compound; system; theory; remark; transition level above valence band (+2/+1) [eV]; transition level above valence band (+1/0) [eV]
an extra Sc atom in organosilicate glass (SiCOH) with two methyl groups to three Si; mean over cells' lowest sites; HSE06 on r²SCAN geometries; "not checked against measurements; the glass is a bond-switching model"; 2.80; 5.18